Calculated properties

| compound | symmetry | case | theory | remark | isotropic ²⁹Si hyperfine coupling a [MHz] | axial ²⁹Si hyperfine coupling b (A∥ = a + 2b) [MHz] |
|---|---|---|---|---|---|---|
| 4H-SiC | P63mc | B on Si's site next to S on C's site, 4H polytype, charge 0, spin 1/2, on the hexagonal site of C and the hexagonal site of Si, about Cs symmetry, nucleus: Si with 4 C at 1.88 to 1.89 Å, 5.65 Å from the atom with the most spin | DD-PBE0 on HSE06 geometries | the cell is far too small for this state; sensitive to the k-mesh; rough, as it's sensitive to the k-mesh; the isotropic part lacks core polarization | -28.9 | -0.83 |
| sinoite (Si₂N₂O) | - | Ni_Si, charge +1, spin 5/2, about C1 symmetry, nucleus: Si with 1 O at 1.61 Å and 3 N at 1.71 to 1.75 Å, 3.04 Å from the atom with the most spin, mean of 2 alike | r2SCAN on HSE06 geometries | the isotropic part lacks core polarization | 4.45 | -0.28 |
| diamond cubic Si | Fd-3m | Sn on Si's site next to interstitial Co, charge +1, spin 1, about C2v symmetry, nucleus: Si with 4 Si at 2.35 to 2.39 Å and 1 Co at 2.40 Å, 2.4 Å from the atom with the most spin, mean of 2 alike | PBEsol on HSE06 geometries | the isotropic part lacks core polarization | -3.03 | 2.13 |
| beta-Si3N4 | P63/m | Ir on Si's site, charge -1, spin 1, about Cs symmetry, nucleus: Si with 4 N at 1.66 to 1.76 Å, 2.98 Å from the atom with the most spin, mean of 2 alike | DD-PBE0 on HSE06 geometries | the ground state is unsure; the isotropic part lacks core polarization | -7.87 | 0.65 |
| HfSiO4 | I41/amd | Sb on Hf's site, charge -2, spin 1/2, about D2d symmetry, nucleus: Si with 4 O at 1.61 to 1.63 Å, 3.66 Å from the atom with the most spin, mean of 4 alike | PBEsol on HSE06 geometries | this charge is never the stable one; the isotropic part lacks core polarization | 0.98 | -0.23 |
| zinc-blende SiGe | - | Mnᵢ, an ordered alloy, charge +1, spin 2, about C3v symmetry, nucleus: Si with 1 Mn at 2.40 Å and 4 Ge at 2.40 to 2.47 Å, 2.4 Å from the atom with the most spin | r2SCAN on HSE06 geometries | the isotropic part lacks core polarization | 14.4 | 1.53 |
| alpha-quartz SiO₂ | #154 | Re_Si, charge 0, spin 1/2, about C2 symmetry, nucleus: Si with 4 O at 1.60 to 1.63 Å, 3.13 Å from the atom with the most spin, mean of 2 alike | HSE06 | the isotropic part lacks core polarization | -3.86 | -0.82 |
| BN | #216 | O_N–Si_B, charge +1, spin 1/2, about Cs symmetry, nucleus: Si with 1 O at 1.66 Å and 3 N at 1.69 to 1.75 Å, part of the defect, 2.54 Å from the atom with the most spin | HSE06 | this charge is never the stable one; the isotropic part lacks core polarization | -120 | -19.2 |